{"formula": "Co3Sc2Zr", "sg": "P4/mmm", "xc": "PBEsol", "remark": "without LO-TO splitting", "highest-frequency Γ mode without LO–TO splitting [cm⁻¹]": 299}
{"formula": "Mg6AgAl", "sg": "I4/mmm", "xc": "MACE-MPA-0 (machine-learned potential)", "remark": "without LO-TO splitting", "highest-frequency Γ mode without LO–TO splitting [cm⁻¹]": 238}